Simulation summary

A Cu atom (in C5H12CuSi; bonded to 2 C, and to 2 O of the surface) of the adsorbed product of the step O-H* + Cu(hfac)(vtms) → O-Cu(vtms)* + Hhfac (vtms = vinyltrimethylsilane) on hydroxylated monoclinic HfO2(-111), with 2.3 terminal OH and 2.3 bridging OH per nm² (coverage 0.76 per nm²) was studied in r2SCAN+rVV10 (remark: the product may have lower forms), where its d(Cu–C) equals 1.96 Å, its d_min(Cu_ads–O_surf) equals 1.90 Å, its d_max(Cu–O) to the surface equals 1.96 Å and its height along the surface normal, measured from the adsorbate-free slab's topmost heavy atom equals 0.8 Å.